Computed values

When Li2WO4-IV (C2/c) is calculated with TASK, the calculated electronic band gap is 4.68 eV. In experiments on Li2WO4 (R-3), the optical gap is 3.5 eV (indirect allowed Tauc fit, UV-Vis Kubelka-Munk Tauc plot).